Simulation summary

- C17H20F2N4O3S (P1): r2SCAN+rVV10 shifted to the HSE06 gap direct absorption onset at α = 1 μm⁻¹ 4.62 eV, computed offset of the absorption onset above the band gap 0.40 eV, direct absorption onset at α = 10 μm⁻¹ 5.54 eV, α_direct at λ = 589 nm 0.00 per μm, maximum theoretical PV efficiency for a 0.5-micrometer-thick absorber (direct absorption only) 0.0 %
- ordered inverse spinel Mg2MnO4: r2SCAN+U shifted to the HSE06 gap direct absorption onset at α = 1 μm⁻¹ 4.11 eV, computed offset of the absorption onset above the band gap 0.14 eV, direct absorption onset at α = 10 μm⁻¹ 4.41 eV, α_direct at λ = 589 nm 0.00 per μm, maximum theoretical PV efficiency for a 0.5-micrometer-thick absorber (direct absorption only) 0.0 %